Simulation summary

fluorite-type Sn$_2$Pt (Fm-3m), biaxial ε$_∥$ = -2.4%, (001) plane by DFT-LDA => lowest zone-center optical phonon frequency (negative if imaginary) 137.3 cm-1
CuHV$_2$O$_6$ (R3) by PET-MAD-S 1.6 (machine-learned potential) => lowest zone-center optical phonon frequency (negative if imaginary) -1484 cm-1
CoRuLa$_2$O$_6$ (Fm-3m) by DFT-LDA => lowest zone-center optical phonon frequency (negative if imaginary) -202.7 cm-1
BAlNSb (Pmc21) by DFT (PBEsol) => lowest zone-center optical phonon frequency (negative if imaginary) 10.35 cm-1
BaTiO3 (Amm2), +2.4% biaxial strain in the (001) plane, other dimensions held by DFT (PBEsol) => lowest zone-center optical phonon frequency (negative if imaginary) -212.9 cm-1, mean clamped-ion dielectric constant 5.806, long-wavelength index of refraction (isotropic average) 2.410; vs observed: unstrained BaTiO3 (P4mm): electronic permittivity = 5.8 (square of refractive index); unstrained BaTiO3 (orthorhombic, Amm2): refractive index = 2.395 (at 589 nm, least principal value)
AlB2-type NbB2 (P6/mmm), +1% uniaxial strain along [0001] by r2SCAN meta-GGA => lowest zone-center optical phonon frequency (negative if imaginary) 419.2 cm-1
CuPt-ordered GaInSb$_2$ (R3m), biaxial ε$_∥$ = -0.75%, (0001) plane by PET-OMat-S (machine-learned potential) => lowest zone-center optical phonon frequency (negative if imaginary) 31.40 cm-1
OsSeTe (Pmn21) by PET-MAD-S 1.6 (machine-learned potential) => lowest zone-center optical phonon frequency (negative if imaginary) 106.4 cm-1
cubic tripotassium bismuthide, -1% [110] uniaxial strain by r2SCAN meta-GGA => lowest zone-center optical phonon frequency (negative if imaginary) 55.61 cm-1
PtAsF, 2D sheet, in-plane uniaxial ε = +3%, ⊥ shortest lattice translation by PET-OMat-S (machine-learned potential) => lowest zone-center optical phonon frequency (negative if imaginary) 154.1 cm-1
Cd$_2$Zr (I4/mmm), biaxial ε$_∥$ = -3%, (001) plane by DFT (PBE) => lowest zone-center optical phonon frequency (negative if imaginary) 80.34 cm-1
Ga2SeS (P-6m2), -1.5% biaxial strain in the (0001) plane, other dimensions held by PET-OMat-S+D3(BJ) (machine-learned potential) => lowest zone-center optical phonon frequency (negative if imaginary) 22.53 cm-1
SnSSe, 2D sheet by DFT (PBE) => lowest zone-center optical phonon frequency (negative if imaginary) -93.96 cm-1
TiZrSe$_4$, 2D sheet by DFT (PBE) => lowest zone-center optical phonon frequency (negative if imaginary) -93.56 cm-1
platinum(IV) selenide, 2D sheet by CHGNet 0.3.0 (machine-learned potential) => lowest zone-center optical phonon frequency (negative if imaginary) 99.62 cm-1
alpha-hafnium metal by PET-MAD-S 1.6 (machine-learned potential) => lowest zone-center optical phonon frequency (negative if imaginary) 81.52 cm-1
ScInAl2N4 (P3m1), at 3 GPa by r2SCAN meta-GGA => lowest zone-center optical phonon frequency (negative if imaginary) 74.77 cm-1, mean clamped-ion dielectric constant 5.393, long-wavelength index of refraction (isotropic average) 2.322
Cu$_3$Ni$_2$ (C2/m) by MACE-MPA-0 (machine-learned potential) => lowest zone-center optical phonon frequency (negative if imaginary) 131.1 cm-1
NbPb$_2$ScO$_6$ (Pmm2) by DFT (PBE) => lowest zone-center optical phonon frequency (negative if imaginary) -81.72 cm-1
Ga$_4$TeSe$_2$S (P3m1) by PBE+D3(BJ) => lowest zone-center optical phonon frequency (negative if imaginary) 22.83 cm-1
GaInN$_2$ (P3m1), -1.5% [1-100] uniaxial strain by GFN1-xTB (tight binding) => lowest zone-center optical phonon frequency (negative if imaginary) 78.60 cm-1
Al$_6$CoRh$_3$Ru$_2$ (Pmmm) by DFT (PBE) => lowest zone-center optical phonon frequency (negative if imaginary) 87.38 cm-1
PbSi2Ge3 (I-4m2) by AM05 => lowest zone-center optical phonon frequency (negative if imaginary) 43.44 cm-1
Al$_2$RuLa$_3$O$_9$ (P4/mmm) by SevenNet-l3i5 (machine-learned potential) => lowest zone-center optical phonon frequency (negative if imaginary) -100.3 cm-1
AlNaSi (P4/nmm), biaxial ε$_∥$ = +1.5%, (001) plane by PET-OMat-S (machine-learned potential) => lowest zone-center optical phonon frequency (negative if imaginary) 108.6 cm-1
FeS (P4/nmm), +0.8% biaxial strain in the (001) plane by DFT-LDA (remark: doubtful: differences from other cells or methods may come from unequal k-meshes, smearings or other settings) => lowest zone-center optical phonon frequency (negative if imaginary) 262.1 cm-1
AlTi$_4$GeC$_2$ (P-6m2) by PET-OMat-S (machine-learned potential) => lowest zone-center optical phonon frequency (negative if imaginary) 99.54 cm-1
AlB2-type yttrium diboride, -3% [11-20] uniaxial strain by DFT-LDA => lowest zone-center optical phonon frequency (negative if imaginary) 359.8 cm-1
Cd3SSeTe (P3m1), +3% biaxial strain in the (0001) plane by Stillinger-Weber (force field) => lowest zone-center optical phonon frequency (negative if imaginary) 53.75 cm-1
MnZnOS (P3m1), -2.25% uniaxial strain along [0001] by DFT (PBE) => lowest zone-center optical phonon frequency (negative if imaginary) 74.77 cm-1
La$_2$ZnP$_2$Te (P-6m2) by DFT (PBE) => lowest zone-center optical phonon frequency (negative if imaginary) 35.94 cm-1
ZnIr$_2$B$_2$ (I4/mmm), biaxial ε$_∥$ = -3.6%, (001) plane by PET-OMAD-S+D3(BJ) (machine-learned potential) => lowest zone-center optical phonon frequency (negative if imaginary) 127.4 cm-1